| Compound | Case | Method | Remark | log10(R_Ru(0001)/R_SiO2) for uptake at 250 °C |
|---|---|---|---|---|
| pristine Ru(0001) compared to a-SiO2 with a surface OH density of 4.1 per nm² | initial uptake of MoCl5 after the inhibitor (dimethylamino)trimethylsilane (100 Pa; a layer with a one-molecule gap in each cell wherever it stays), precursor pressure of 10 Pa | transition-state theory on optB88-vdW//r²SCAN+rVV10 (no better than guessing on published processes) | r2SCAN+rVV10 missed its lab check on sticking probabilities; first steps on ideal surfaces, not a film's selectivity; one patch of a glass that a learned potential made; the slab has a lower form; this approach missed its lab check on selectivity; uptake on Ru(0001) may be too high | 5.6 |